{"compound": "Cu5Ga6", "space_group": "#71", "method": "DFT-r2SCAN", "nearest neighbours (Cu–Ga) [Å]": 2.52}
{"compound": "SiBPN4", "space_group": "R3", "method": "DFT-r2SCAN", "nearest neighbours (B–N) [Å]": 1.45, "nearest neighbours (P–N) [Å]": 1.53, "nearest neighbours (Si–N) [Å]": 1.63}